DFT results

| Compound | Symmetry | System | Method | Transition level above valence band (+1/0) [eV] | Transition level below conduction band (+1/0) [eV] | Transition level above valence band (0/-1) [eV] | Transition level below conduction band (0/-1) [eV] |
|---|---|---|---|---|---|---|---|
| RbSn2(PO4)3 | R-3 | F on O's site, site 18f at 0.03 0.83 0.1 | r2SCAN with HSE06 band edges | 4.53 | 1.17 | 4.54 | 1.16 |